Simulation summary

PBEsol on HSE06 geometries predicts that a C–Ge defect pair (CO–GeSi) in α-quartz SiO₂ (charge 0, spin 1, about C1 symmetry, nucleus: O with 2 Si at 1.61 to 1.62 Å, 2.78 Å from the atom with the most spin) has a ¹⁷O isotropic hyperfine coupling constant of -1.23 MHz, a ¹⁷O anisotropic HFCC A_aniso (A∥ = A_iso + 2A_aniso) of -2.70 MHz, an electric quadrupole interaction constant eQV_zz/h of O-17 of -4.86 MHz and an atomic spin population (Voronoi partitioning) of 0.038 electrons.
DD-PBE0 on HSE06 geometries gives Nb at the Hf position (NbHf) in monoclinic HfO₂ (charge -1, spin 1, about C1 symmetry, nucleus: O with 3 Hf at 2.12 to 2.23 Å and 1 Nb at 2.22 Å, 2.22 Å from the atom with the most spin) a ¹⁷O isotropic hyperfine coupling constant of 0.41 MHz, a ¹⁷O anisotropic HFCC A_aniso (A∥ = A_iso + 2A_aniso) of -2.18 MHz, an electric quadrupole interaction constant eQV_zz/h of O-17 of -0.81 MHz and an atomic spin population (Voronoi partitioning) of 0.059 electrons.
HSE06 predicts that N at the O position (NO) in theta-Al₂O₃ in C2/m, monoclinic (charge 0, spin 1/2, on the O site with 3 Al at a mean 1.79 Å, about Cs symmetry, nucleus: O with 4 Al at 1.79 to 2.00 Å, 2.86 Å from the atom with the most spin, mean of 2 alike) has a ¹⁷O isotropic hyperfine coupling constant of -0.86 MHz, a ¹⁷O anisotropic HFCC A_aniso (A∥ = A_iso + 2A_aniso) of -1.27 MHz, an electric quadrupole interaction constant eQV_zz/h of O-17 of -0.93 MHz, an EFG asymmetry (Vxx − Vyy)/Vzz of 0.37, an atomic spin population (Voronoi partitioning) of 0.005 electrons and a spin-up minus spin-down p occupation in the atom's PAW sphere of 0.004 electrons.